Simulation summary

Formula; Space group; Case; Method; Remark; Result
CdPdF4; P2_1/c; -; r2SCAN; -; calculated band gap Eg 2.03 eV
stannite Cu2HgSiTe4; I-42m; -; r²SCAN+rVV10; -; average volume per atom 27.5 A^3/atom
RaOs2O6; P-1; -; HSE06; -; "calculated lowest direct bandgap 1.73 eV; D_calc 10.03 g/cm3"
YSbTe; Pnma; -; r2SCAN; -; magnetization M 0.00 Bohr magnetons per atom
AgPd2SnSe4; R-3m; -; r2SCAN; -; "D_calc 7.65 g/cm3; cohesion energy 3.30 eV per atom; N(EF) 0.52 per eV per atom"
Lu3NiPd2Ga3; P-62m; -; r2SCAN; -; magnetization M 0.00 Bohr magnetons per atom
Cu2HgPdO4; C2; -; r2SCAN; -; calculated band gap Eg 0.58 eV
Lu6Ni2Ga; Immm; -; r2SCAN; -; magnetization M 0.00 Bohr magnetons per atom
Be2(BO3)Br; P3; -; r²SCAN+rVV10; -; magnetization M 0.00 Bohr magnetons per atom
Tl4Mg2FeCl11; Amm2; -; r²SCAN+U+rVV10; -; E_f -1.44 eV per atom
Na2V2P2O; I4/mmm; -; r²SCAN+rVV10; -; "D_calc 3.34 g/cm3; formation energy with respect to competing phases 76 meV/atom; cohesion energy 4.32 eV per atom; N(EF) 0.33 per eV per atom"
ThVF6; Fm-3m; -; r²SCAN+U; the magnetic order is undecided; "highest magnetic moment on any atom 2.28 Bohr magnetons; Js 0.00 T; lowest energy among non-FM spin configurations, referenced to FM 0.0 meV per magnetic atom"
Lu4Zr2O7N2; C2/m; -; HSE06; -; magnetization M 0.00 Bohr magnetons per atom
K2AuAs; P3_121; -; r2SCAN; -; E_f -0.59 eV per atom
KNa2Zn3Sb3; P-6m2; -; r2SCAN; -; "D_calc 4.31 g/cm3; formation energy with respect to competing phases 6 meV/atom; cohesion energy 2.12 eV per atom"
PrSiB3; Cmmm; -; PBE; -; E_f -0.47 eV per atom
mercury(II) tungstate (HgWO4); Pnc2; -; r²SCANh; -; calculated band gap Eg 3.60 eV
CuCrF6; P2/c; transition: Néel; r2SCAN; -; "energy of the spin-disordered state relative to the magnetically ordered state 78 meV per spin; local magnetic moment size in the magnetically disordered state relative to the ordered state 102 %; pressure change on spin disordering 0.5 GPa"
BTeOF7; P-1; -; r²SCAN+D4; -; lattice energy 56.4 kJ/mol
Ge2AsTe2; R-3m; -; r²SCAN+rVV10; -; "D_calc 6.00 g/cm3; formation energy with respect to competing phases 40 meV/atom; cohesion energy 3.26 eV per atom; N(EF) 0.12 per eV per atom"
Rb2TlAgBr6; Fm-3m; -; r2SCAN; -; E_f -1.16 eV per atom
K2CoPtF6; P4/m; -; r²SCAN linear response; -; "magnon bandwidth from linear-response theory 243 meV; Curie-Weiss temperature from linear response -430 K; spin-wave velocity (linear response) 41.4 km/s"
Fe3Co4Si; I4/mmm; -; r2SCAN; -; magnetization M 1.97 Bohr magnetons per atom
AgTiF6; I4/mmm; -; r2SCAN; -; E_f -2.75 eV per atom
Ti7Ni16Si6; Fm-3m; compare: mixture; PBE against the same mixture; -; PBE energy relative to the mixture of competing phases 42 meV/atom
KPdAlBr6; P2_1/m; -; r²SCAN+rVV10; -; E_f -1.12 eV per atom
Gd3AlO6; Cmc2_1; -; PBE; -; calculated band gap Eg 3.26 eV
Ba2SbCl; R-3m; -; HSEsol; -; E_f -1.81 eV per atom
BaCaSn; P-62m; -; r2SCAN; -; E_f -0.78 eV per atom
calcium magnesium orthosilicate (CaMgSiO4); C2/c; -; r2SCAN; -; magnetization M 0.00 Bohr magnetons per atom
Sb2PoO2; C2/m; -; r²SCAN+rVV10; -; calculated band gap Eg 0.00 eV
MgS2; Pa-3; -; HSEsol; -; "calculated lowest direct bandgap 3.72 eV; D_calc 2.65 g/cm3; formation energy with respect to competing phases -10 meV/atom"